compound	case	functional	remark	local spin population from Voronoi analysis [electrons]
Si (silicon)	Zr in an interstitial position, charge 0, spin 1, about C3v symmetry, nucleus: Si with 4 Si at 2.31 to 2.49 Å and 1 Zr at 2.48 Å, 2.48 Å from the atom with the most spin	PBEsol on HSE06 geometries	the ground state is unsure; not fully relaxed	0.038